DFT-r2SCAN gives Al3ScInN5 (R3m) a density of 4.229 g/cm3, a mean NN distance of 1.940 Å, a unit cell dimension a of 3.242 Å, a unit cell dimension c of 40.21 Å and a mean bond length between the Sc site and its 4 nearest neighbours of 2.056 Å.
DFT-r2SCAN gives Ta5NbC6 (P-3m1) a density of 13.30 g/cm3, a mean NN distance of 2.228 Å, a unit cell dimension a of 3.155 Å, a unit cell dimension c of 15.49 Å and a mean bond length between the Nb site and its 6 nearest neighbours of 2.249 Å.
DFT-r2SCAN predicts that Sb2Al2PAs3 (R3m) has a density of 4.164 g/cm3, a mean NN distance of 2.523 Å, a unit cell dimension a of 3.966 Å, a unit cell dimension c of 48.59 Å and a mean bond length between the Sb site and its 4 nearest neighbours of 2.859 Å.
DFT-PBEsol gives CrMn2Ni (Fm-3m) (+3.6% biaxial strain in the (001) plane) (remark: doubtful) a density of 7.892 g/cm3, a mean NN distance of 2.473 Å, a min. Mn–1NN distance of 2.473 Å, a maximum first-shell bond length around manganese of 2.473 Å and an out-of-plane strain normal to (001) of -3.875 %.
DFT-r2SCAN predicts that MgBaOS (P63mc) has a density of 3.853 g/cm3, a mean NN distance of 2.218 Å, a unit cell dimension a of 4.121 Å, a unit cell dimension c of 12.29 Å and a mean first-shell distance at the Mg site of 1.898 Å.
DFT-r2SCAN predicts that PNbO4 (I41/a) has a density of 5.375 g/cm3, a mean NN distance of 1.660 Å, a unit cell dimension a of 4.766 Å, a unit cell dimension c of 10.22 Å and a mean bond length between the P site and its 8 nearest neighbours of 2.158 Å.
DFT-r2SCAN gives Pt2Ta (I4/mmm) a density of 19.57 g/cm3, a mean NN distance of 2.739 Å and a mean bond length at the Ta site for 10-fold coordination of 2.777 Å.
DFT-r2SCAN predicts that Sn3CuBa (I4mm) has a density of 6.872 g/cm3, a mean NN distance of 2.863 Å and a mean bond length at the Cu site for 5-fold coordination of 2.691 Å.
DFT-r2SCAN gives ordered YTe1.25Se0.75 (Fmm2) a density of 6.333 g/cm3, a mean NN distance of 3.105 Å, a unit cell dimension a of 8.575 Å, a b of 8.598 Å, a unit cell dimension c of 17.50 Å and a mean bond length at the Te site for 5-fold coordination of 3.125 Å.
DFT-PBEsol gives MnMoAl (P4/nmm) a density of 7.399 g/cm3, a mean NN distance of 2.525 Å, a unit cell dimension a of 2.999 Å, a unit cell dimension c of 8.877 Å and a mean bond length between the Mo site and its 14 nearest neighbours of 2.804 Å.
DFT-r2SCAN gives ordered AlAs0.8Sb0.2 (I-4) a density of 3.837 g/cm3, a mean NN distance of 2.481 Å, a unit cell dimension a of 9.130 Å, a unit cell dimension c of 5.777 Å and a mean bond length between the Al site and its 4 nearest neighbours of 2.503 Å.
DFT-r2SCAN gives Al3Ga3Sb4As2 (P3m1) a density of 4.766 g/cm3, a mean NN distance of 2.558 Å, a unit cell dimension a of 4.236 Å, a unit cell dimension c of 20.78 Å and a mean bond length between the Sb site and its 4 nearest neighbours of 2.631 Å.
DFT-PBEsol predicts that Hg2Mg4Se2TeS3 (C2) has a density of 4.654 g/cm3, a mean NN distance of 2.520 Å, a unit cell dimension a of 5.990 Å, a b of 17.53 Å, a unit cell dimension c of 5.983 Å and a cell angle beta (conventional cell) of 90.01 degrees.
DFT-r2SCAN predicts that LaPdGe2Sn (I4mm) has a density of 7.636 g/cm3, a mean NN distance of 2.708 Å, a unit cell dimension a of 4.686 Å, a unit cell dimension c of 10.09 Å and a mean bond length between the Pd site and its 5 nearest neighbours of 2.530 Å.
DFT-PBEsol gives RbCsSb2F8 (C2) a density of 4.144 g/cm3, a mean NN distance of 2.168 Å, a unit cell dimension a of 13.53 Å, a b of 4.776 Å, a cell angle beta (conventional cell) of 103.7 degrees and a mean bond length between the Sb site and its 4 nearest neighbours of 2.033 Å.
DFT-PBEsol gives Zn2Mg2Ba (C2/m) a density of 4.048 g/cm3, a mean NN distance of 2.800 Å, a unit cell dimension a of 11.76 Å, a b of 4.296 Å, a unit cell dimension c of 5.294 Å and a cell angle beta (conventional cell) of 103.6 degrees.